Na$_{4}$ZrCO$_{6}$(1 0 0) (space group C2), 14.0 Å thin film by PBE0@PBE => computed band gap 5.11 eV
CuSn$_{4}$ (space group Ccce) by PET-OMat-S (machine-learned potential) => volume 25.0 Å³ per atom
Cd$_{3}$ZnTe$_{2}$S$_{2}$ (space group Cmm2) by DFT (LDA) => hole mass (harmonic mean over directions) 0.189 m_e, shear modulus (Hill average) 15.93 GPa, Young's modulus (Hill average) 44.15 GPa, highest zone-centre vibration of the computed cell 301.0 cm⁻¹, energy of mixing from Cd3ZnTe4 and Cd3ZnS4 in the P-43m structure 40.54 meV/atom, Poisson's ratio (Hill average) 0.386
europium iron arsenide (EuFe$_{2}$As$_{2}$) (space group I4/mmm), (1 0 1)-oriented surface, 3.7 Å thin film by DFT (PBEsol) => work function 4.50 eV
tetragonal diiron arsenide(1 0 0) (space group P4/nmm), 3.7 Å thin film by r²SCAN+rVV10 => work function 4.73 eV
Ga$_{5}$PAs$_{4}$(11$\bar{2}$0) (space group R3m), 4.0 Å thin film by optB88-vdW => electron affinity 3.82 eV
Na$_{2}$HCl, thin (11$\bar{2}$0)-oriented layer, ≈7-Å-thick layer, film plane {110} in the underlying cubic frame, outermost Cl exchanged for Br by DFT (PBEsol) => electron affinity 1.69 eV
W$_{2}$MoSi$_{6}$ (space group Fmmm), neutral silicon-on-tungsten antisite, pure-element reservoirs, 27-atom supercell by DFT (PBE) (remark: doubtful: it includes the strain energy of another functional's geometry) => formation energy 4.59 eV
dhcp elemental potassium(10$\bar{1}$0) (space group P6$_{3}$/mmc), 4.1 Å thin film by DFT (PBEsol) => computed band gap 0.00 eV; vs experiment: bulk K (bcc, Im-3m): band gap = 0 eV (a metal, no gap)
CdZnS$_{2}$ (space group P3m1), antimony dopant on a zinc site (site 1 of 2), substitution level 1/8 by DFT (PBE) (remark: doubtful: the moment doesn't fit the electron count, so bands are partly filled on this k-mesh) => net spin moment of the cell 0.787 μB, largest spin moment on one atom 0.538 μB
BaNaP$_{6}$ (space group Cm) by DFT (PBE) => density of states within about 0.4 eV of the Fermi level 0.208 states/eV per atom
bcc indium metal(1 1 0), 7.9 Å thin film by DFT (r2SCAN) => density of states within about 0.2 eV of the Fermi level 0.499 states/eV per atom
In$_{3}$Al$_{3}$Sb$_{5}$P (space group Cm) by PET-OMat-S+D3(BJ) (machine-learned potential) => volume 30.2 Å³ per atom
Zn$_{5}$S$_{4}$Te (space group I$\bar{4}$m2) by PET-OMat-S (machine-learned potential) => lowest optical phonon at the zone centre (negative if imaginary) 47.55 cm⁻¹
pyrochlore lanthanum dititanate (space group Fd$\bar{3}$m), niobium dopant on a titanium site, substitution level 1/8 by DFT (PBEsol) (remark: doubtful: the moment doesn't fit the electron count, so bands are partly filled on this k-mesh) => computed widest gap near the Fermi level 2.981 eV, computed gap between filled and empty levels 0.000 eV; vs experiment: undoped La2Ti2O7 (monoclinic perovskite, P21): band gap = 3.8 eV
GeSiO$_{4}$(0 1 0) (space group Cmmm), 12.4 Å thin film by hybrid DFT (HSE06) => computed smallest direct gap 3.831 eV